Task: estimate the r²SCAN+rVV10 result for a rock-salt lanthanum monoarsenide(110) slab (terminated by half a layer of LaAs, with LaAs beneath).
Answer: Δz of surface La (positive away from the slab center) -0.22 Å and Δz of surface As (positive away from the slab center) -0.15 Å

Task: estimate the r²SCAN+rVV10 result for the (001) surface of Ba2GdCl7 (P21/c) (ending in Cl over Ba, Cl and Cl).
Answer: Δz of surface Cl (positive away from the slab center) -0.05 Å

Q: What does r2SCAN meta-GGA give for an InHo2(0001) slab (#194) (terminated by half a layer of Ho, with HoIn beneath)?
A: The Δz of surface Ho (positive away from the slab center) is -0.14 Å.

Q: What does r2SCAN meta-GGA give for a BiNb5(110) slab (#65) (terminated by half a layer of Bi, with Nb beneath)?
A: The Δz of surface Bi (positive away from the slab center) is 0.04 Å.

Q: What does r²SCAN+rVV10 give for a La6SbP2Se3(001) slab (#12) (terminated by half a layer of Sb, with La beneath)?
A: The Δz of surface Sb (positive away from the slab center) is 0.17 Å.

Q: What does r2SCAN meta-GGA give for an Al2YSi2(10-10) slab (#164) (terminated by half a layer of Y, with AlSi beneath)?
A: The Δz of surface Y (positive away from the slab center) is -0.29 Å.

Task: estimate the r2SCAN meta-GGA result for a C38-type manganese aluminum germanide(001) slab (Al-terminated, with Ge beneath).
Answer: Δz of surface Al (positive away from the slab center) 0.14 Å

Task: estimate the r²SCAN+rVV10 result for the (100) surface of LaPdSb2 (P4/nmm) (ending in LaPdSb2 over LaPdSb2).
Answer: Δz of surface La (positive away from the slab center) -0.13 Å and Δz of surface Pd (positive away from the slab center) -0.26 Å

Task: estimate the r2SCAN meta-GGA result for a Sn7Cu2Ca6(201) slab (#12) (terminated by half a layer of Sn, with Ca beneath).
Answer: Δz of surface Sn (positive away from the slab center) -0.23 Å

Task: estimate the r²SCAN+rVV10 result for a C14H20CoCuN4O12(100) slab (#2) (O-terminated, with H and HO beneath).
Answer: Δz of surface O (positive away from the slab center) -0.30 Å

Task: estimate the r2SCAN meta-GGA result for a Ni8Co3(113) slab (#12) (Ni8Co3-terminated, with Ni8Co3 beneath).
Answer: Δz of surface Ni (positive away from the slab center) -0.03 Å and Δz of surface Co (positive away from the slab center) -0.05 Å

Task: estimate the r²SCAN+rVV10 result for a wurtzite magnesium telluride(11-20) slab (#186) (MgTe-terminated, with MgTe beneath).
Answer: Δz of surface Mg (positive away from the slab center) -0.54 Å and Δz of surface Te (positive away from the slab center) 0.19 Å

Task: estimate the r2SCAN meta-GGA result for an In4Ag4Sr3(100) slab (#71) (In4Ag4Sr3-terminated, with In4Ag4Sr3 beneath).
Answer: Δz of surface Ag (positive away from the slab center) -0.11 Å and Δz of surface In (positive away from the slab center) 0.06 Å

Task: estimate the r²SCAN+rVV10 result for the (100) surface of alpha-SnSe (Pnma) (ending in Sn over Se).
Answer: Δz of surface Sn (positive away from the slab center) -0.04 Å

Task: estimate the r2SCAN meta-GGA result for a (100) slab of sillimanite (Al2SiO5) (#62) (terminated by 2 O, with AlSi beneath).
Answer: Δz of surface O (positive away from the slab center) -0.01 Å

Q: What does r2SCAN meta-GGA give for a barium zinc niobium oxide(01-12) slab (#164) (terminated by half a layer of O, with BaNbO beneath)?
A: The Δz of surface O (positive away from the slab center) is 0.40 Å.